Task: estimate the LDA (VWN) result for the (110) surface of B2 MnPd [Pm-3m] (17.4 Å film) (remark: not the ground state).
Answer: net spin moment 2.19 μB per atom

Q: What does GGA-PBEsol give for a (100) slab of monoclinic MnFeGe2 [P21, monoclinic] (4.6 Å slab)?
A: The net spin moment is 1.12 μB per atom.

Task: estimate the GGA-PBE result for the (11-20) surface of Ni2Cu5 [R-3m] (6.3 Å film).
Answer: net spin moment 0.10 μB per atom

Q: What does rev-vdW-DF2 give for InCr3O4Cl4 [Fmm2]?
A: The net spin moment is 0.75 μB per atom.